{"compound": "beta-Ga2O3", "system": "+1% (001) biaxial strain", "method": "TASK", "computed bandgap energy [eV]": 4.01, "measured": "unstrained Ga2O3 (β, C2/m): band gap 4.6 eV"}
{"compound": "Cu4 Ni2 Sb3 Sn3", "space_group": "R32", "system": "+1% (11-20) biaxial strain", "method": "PBEsol", "computed bandgap energy [eV]": 0.00}
{"compound": "Al1 F6 Li2", "space_group": "P-3m1", "method": "PBEsol", "computed bandgap energy [eV]": 0.00}
{"compound": "Ca1 F6 Ge1", "space_group": "R-3m", "method": "HSE06", "computed bandgap energy [eV]": 8.18}
{"compound": "B5 P3 Sb2", "space_group": "R3m", "system": "+3% (0001) biaxial strain, out-of-plane dimension fixed", "method": "LDA", "computed bandgap energy [eV]": 0.35}
{"compound": "ordered Ba0.5Ca0.5Te", "space_group": "P6_3/mmc", "method": "SCAN+rVV10", "computed bandgap energy [eV]": 1.62}
{"compound": "MgHg2S3", "space_group": "Cc", "system": "+1.2% uniaxial strain along [010]", "method": "HSE06", "computed bandgap energy [eV]": 1.58}
{"compound": "NaMgBN2", "space_group": "I-4m2", "method": "rSCAN", "computed bandgap energy [eV]": 2.20}
{"compound": "ordered Cd0.5Zn0.5Se0.25Te0.75", "space_group": "R3m", "method": "evGW0@r2SCAN", "computed bandgap energy [eV]": 1.30}
{"compound": "ordered CdSnP0.5Sb1.5", "space_group": "C2", "method": "HISS", "computed bandgap energy [eV]": 0.69}
{"compound": "half-Heusler TaRhSn", "method": "HLE17", "computed bandgap energy [eV]": 0.79}
{"compound": "InGa3P3As", "space_group": "R3m", "method": "vdW-DF-cx", "computed bandgap energy [eV]": 0.37}
{"compound": "Al1 Ge1 Sb1", "space_group": "P-3m1", "method": "HSE12s+SOC", "computed bandgap energy [eV]": 0.00}
{"compound": "AuAg", "space_group": "Fd-3m", "method": "HSE12", "computed bandgap energy [eV]": 0.00}
{"compound": "3R-TaS2", "space_group": "R3m", "system": "+1% biaxial strain in the (0001) plane", "method": "MS-PBEl", "computed bandgap energy [eV]": 0.00}
{"compound": "Ca1 Cl1 I1", "space_group": "C2/m", "system": "+3% axial strain along [001] at fixed cross-section", "method": "evGW0@r2SCAN", "computed bandgap energy [eV]": 6.88}
{"compound": "Na1 Nb3 O10 Sr2", "space_group": "P4/mmm", "method": "LDA", "computed bandgap energy [eV]": 1.41}
{"compound": "Ca1 Cd1 O6 Sr1 Te1", "space_group": "Cm", "method": "AM05", "computed bandgap energy [eV]": 1.73}
{"compound": "Br6 Cs2 K1 Mo1", "space_group": "Fm-3m", "system": "in the Cs2KMoCl6 lattice", "method": "DD-r2SCANH", "computed bandgap energy [eV]": 4.82}
{"compound": "Mo1 Nb2 Ta1", "space_group": "Immm", "method": "AM05", "computed bandgap energy [eV]": 0.00}
{"compound": "4H-SiC", "space_group": "P63mc", "method": "HSE06", "computed bandgap energy [eV]": 3.17, "measured": "band gap 3.23 eV (4H, 300 K)"}
{"compound": "HgBe3S2Se2", "space_group": "Pmm2", "method": "HSE06", "computed bandgap energy [eV]": 2.41}
{"compound": "ordered Mg0.5Cd0.25Zn0.25O", "space_group": "Pmmm", "method": "SCAN0", "computed bandgap energy [eV]": 3.36}
{"compound": "Nb2PdC", "space_group": "R-3m", "method": "HSE06", "computed bandgap energy [eV]": 0.00}